Relaxed structures from a DFT study of N2H4 adsorbed on Ge(100)-(2×1), with one OH and one H on each dimer, and every OH on the same side of the row

They can include metastable forms and reference structures, such as a clean host or a free molecule. Learned potentials proposed many of the starting structures, and made any amorphous part.

A slab (Ge56H28N2O4), relaxed in r2SCAN+rVV10 with the first 32 atoms held:
90
Lattice="11.3135 0 0 0 11.3135 0 0 0 28" pbc="T T F"
H 3.679 0.85 5.012
H 9.329 0.845 5
H 4.81 1.982 5.005
H 10.466 1.981 5.005
H 0.845 3.673 5
H 6.507 3.678 5.011
H 1.98 4.81 5.005
H 7.639 4.811 5.005
H 3.673 6.502 5
H 9.335 6.507 5.012
H 4.809 7.638 5.005
H 10.467 7.639 5.005
H 0.85 9.335 5.012
H 6.502 9.33 5
H 1.982 10.467 5.005
H 7.637 10.466 5.005
Ge 2.828 0 5.94
Ge 8.485 0 5.94
Ge 0 2.828 5.94
Ge 5.657 2.828 5.94
Ge 2.828 5.657 5.94
Ge 8.485 5.657 5.94
Ge 0 8.485 5.94
Ge 5.657 8.485 5.94
Ge 1.414 1.414 7.354
Ge 7.071 1.414 7.354
Ge 4.243 4.243 7.354
Ge 9.899 4.243 7.354
Ge 1.414 7.071 7.354
Ge 7.071 7.071 7.354
Ge 4.243 9.899 7.354
Ge 9.899 9.899 7.354
Ge 11.294 0.023 8.76
Ge 2.805 2.848 8.759
Ge 8.511 2.817 8.758
Ge 0.008 5.634 8.761
Ge 5.638 5.681 8.761
Ge 2.857 8.473 8.76
Ge 8.463 8.503 8.762
Ge 5.671 11.283 8.76
Ge 4.229 1.4 10.088
Ge 7.092 4.265 10.091
Ge 9.88 7.058 10.101
Ge 1.427 9.912 10.092
Ge 9.902 1.421 10.246
Ge 1.403 4.237 10.245
Ge 4.255 7.085 10.251
Ge 7.058 9.883 10.253
Ge 5.693 2.8 11.403
Ge 0.032 8.456 11.421
Ge 2.813 0.016 11.501
Ge 8.45 5.691 11.52
Ge 11.303 2.834 11.723
Ge 2.823 5.666 11.669
Ge 8.484 11.305 11.676
Ge 5.661 8.478 11.75
Ge 4.335 4.163 12.884
Ge 9.986 9.805 12.915
Ge 7.013 1.479 12.99
Ge 9.819 4.327 13.018
Ge 1.35 7.131 13.005
Ge 4.162 9.972 13.031
Ge 1.454 1.356 13.078
Ge 7.123 7.027 13.145
Ge 5.137 0.542 14.25
Ge 3.405 2.353 14.206
Ge 6.152 5.051 14.246
Ge 7.974 3.325 14.268
Ge 10.811 6.172 14.278
Ge 9.088 8 14.281
Ge 2.295 8.999 14.27
Ge 0.484 10.742 14.255
H 5.494 0.238 15.719
H 8.316 2.942 15.716
H 11.204 5.806 15.719
H 2.641 8.624 15.725
O 3.228 3.116 15.845
N 5.88 8.562 15.847
H 6.353 9.454 15.754
O 5.537 5.295 15.93
O 8.913 8.721 15.905
O 11.249 11.128 15.919
H 4.802 4.684 16.097
H 4.912 8.751 16.095
H 10.544 10.513 16.17
H 8.164 8.284 16.404
H 2.785 2.543 16.48
H 6.254 6.861 16.796
N 6.554 7.831 16.886
H 6.286 8.161 17.809

A slab (Ge56H28N2O4), relaxed in r2SCAN+rVV10 with the first 32 atoms held:
90
Lattice="11.3135 0 0 0 11.3135 0 0 0 28" pbc="T T F"
H 3.679 0.85 5.012
H 9.329 0.845 5
H 4.81 1.982 5.005
H 10.466 1.981 5.005
H 0.845 3.673 5
H 6.507 3.678 5.011
H 1.98 4.81 5.005
H 7.639 4.811 5.005
H 3.673 6.502 5
H 9.335 6.507 5.012
H 4.809 7.638 5.005
H 10.467 7.639 5.005
H 0.85 9.335 5.012
H 6.502 9.33 5
H 1.982 10.467 5.005
H 7.637 10.466 5.005
Ge 2.828 0 5.94
Ge 8.485 0 5.94
Ge 0 2.828 5.94
Ge 5.657 2.828 5.94
Ge 2.828 5.657 5.94
Ge 8.485 5.657 5.94
Ge 0 8.485 5.94
Ge 5.657 8.485 5.94
Ge 1.414 1.414 7.354
Ge 7.071 1.414 7.354
Ge 4.243 4.243 7.354
Ge 9.899 4.243 7.354
Ge 1.414 7.071 7.354
Ge 7.071 7.071 7.354
Ge 4.243 9.899 7.354
Ge 9.899 9.899 7.354
Ge 11.294 0.023 8.761
Ge 2.805 2.848 8.761
Ge 8.513 2.817 8.759
Ge 0.01 5.631 8.76
Ge 5.638 5.68 8.761
Ge 2.857 8.473 8.759
Ge 8.462 8.504 8.762
Ge 5.67 11.284 8.759
Ge 4.23 1.399 10.09
Ge 7.089 4.261 10.092
Ge 9.887 7.061 10.094
Ge 1.431 9.914 10.092
Ge 9.905 1.423 10.249
Ge 1.401 4.235 10.248
Ge 4.248 7.079 10.25
Ge 7.06 9.89 10.251
Ge 5.695 2.794 11.409
Ge 0.037 8.454 11.416
Ge 2.813 0.019 11.505
Ge 8.469 5.68 11.508
Ge 11.308 2.831 11.732
Ge 2.818 5.662 11.676
Ge 5.654 8.483 11.736
Ge 8.485 11.311 11.678
Ge 4.33 4.152 12.888
Ge 9.992 9.806 12.901
Ge 7.012 1.476 13.001
Ge 9.822 4.327 13.032
Ge 1.348 7.135 13.01
Ge 4.159 9.974 13.032
Ge 1.462 1.355 13.094
Ge 7.133 7.024 13.106
Ge 3.427 2.334 14.224
Ge 6.15 5.065 14.227
Ge 5.158 0.516 14.274
Ge 7.968 3.33 14.275
Ge 10.804 6.182 14.286
Ge 9.079 8.016 14.272
Ge 2.297 8.996 14.282
Ge 0.481 10.738 14.258
H 6.142 8.872 15.623
H 5.524 0.183 15.728
H 8.305 2.962 15.728
H 11.195 5.818 15.727
H 2.652 8.615 15.729
O 3.26 3.115 15.854
O 5.518 5.401 15.894
O 8.876 8.787 15.862
O 11.217 11.115 15.911
H 4.827 4.753 16.104
H 5.018 7.806 16.14
H 10.496 10.509 16.141
H 8.178 8.332 16.433
H 2.885 2.524 16.516
N 5.721 8.469 16.456
H 6.604 6.735 16.99
N 6.763 7.732 17.132
H 6.661 7.92 18.122

A slab (Ge56H28N2O4), relaxed in r2SCAN+rVV10 with the first 32 atoms held:
90
Lattice="11.3135 0 0 0 11.3135 0 0 0 28" pbc="T T F"
H 3.679 0.85 5.012
H 9.329 0.845 5
H 4.81 1.982 5.005
H 10.466 1.981 5.005
H 0.845 3.673 5
H 6.507 3.678 5.011
H 1.98 4.81 5.005
H 7.639 4.811 5.005
H 3.673 6.502 5
H 9.335 6.507 5.012
H 4.809 7.638 5.005
H 10.467 7.639 5.005
H 0.85 9.335 5.012
H 6.502 9.33 5
H 1.982 10.467 5.005
H 7.637 10.466 5.005
Ge 2.828 0 5.94
Ge 8.485 0 5.94
Ge 0 2.828 5.94
Ge 5.657 2.828 5.94
Ge 2.828 5.657 5.94
Ge 8.485 5.657 5.94
Ge 0 8.485 5.94
Ge 5.657 8.485 5.94
Ge 1.414 1.414 7.354
Ge 7.071 1.414 7.354
Ge 4.243 4.243 7.354
Ge 9.899 4.243 7.354
Ge 1.414 7.071 7.354
Ge 7.071 7.071 7.354
Ge 4.243 9.899 7.354
Ge 9.899 9.899 7.354
Ge 11.292 0.017 8.761
Ge 8.498 2.805 8.759
Ge 2.808 2.854 8.76
Ge 0.023 5.645 8.761
Ge 5.63 5.679 8.761
Ge 2.842 8.461 8.76
Ge 8.467 8.506 8.762
Ge 5.683 11.298 8.758
Ge 4.253 1.425 10.087
Ge 7.06 4.238 10.09
Ge 9.916 7.09 10.098
Ge 1.402 9.885 10.095
Ge 9.89 1.407 10.244
Ge 1.423 4.258 10.25
Ge 7.073 9.901 10.248
Ge 4.227 7.063 10.253
Ge 8.504 5.644 11.426
Ge 2.855 11.29 11.421
Ge 5.648 2.839 11.486
Ge 0.017 8.476 11.509
Ge -0.001 2.832 11.672
Ge 2.824 5.661 11.742
Ge 5.645 8.487 11.686
Ge 8.486 11.307 11.719
Ge 1.498 1.333 12.918
Ge 7.153 6.998 12.942
Ge 6.991 1.478 13.012
Ge 9.84 4.312 12.987
Ge 4.168 9.964 13.007
Ge 4.304 4.178 13.065
Ge 1.359 7.138 13.081
Ge 9.968 9.835 13.055
Ge 3.339 2.25 14.235
Ge 6.263 5.127 14.222
Ge 8.999 7.927 14.249
Ge 0.587 10.813 14.229
Ge 5.14 0.499 14.275
Ge 8 3.323 14.252
Ge 10.784 6.16 14.273
Ge 2.33 9.008 14.306
H 5.498 0.136 15.724
H 8.357 2.99 15.712
H 11.068 5.746 15.728
H 2.726 4.79 15.832
N 2.81 5.805 15.797
H 3.8 6.03 15.793
H 2.699 8.698 15.76
O 0.334 0.251 15.857
O 2.784 2.682 15.902
O 6.009 5.798 15.894
O 8.506 8.378 15.918
H 2.071 2.083 16.167
H 7.797 7.795 16.218
H 11.232 10.958 16.48
H 5.941 5.096 16.551
H 1.275 6.535 16.83
N 2.267 6.4 16.99
H 2.347 5.758 17.775
